Computed values

mBEEF run on Yb2GdIn3 (P-3m1, #164) (remark: doubtful: it includes the strain energy of another functional's geometry) finished: ΔH_mix relative to YbIn (Pm-3m) and GdIn (Pm-3m) = 3.192 meV per atom